Ta at the Σ7 (321)[-111] symmetric tilt grain boundary in fcc Cu, substituting for Cu 0.5 Å from the boundary plane, one solute atom per 0.96 nm²
functional: r2SCAN meta-GGA
remark: this method missed its lab check
segregation energy from a substitutional site in bulk Cu (negative if bound): -0.49 eV